First-principles data

| crystal | symmetry | functional | magnetic moment [μB per atom] |
|---|---|---|---|
| BaIrGe3 | #107 | r2SCAN | 0.00 |
| CrSnF7 | #14 | r²SCAN+U+rVV10 | 0.00 |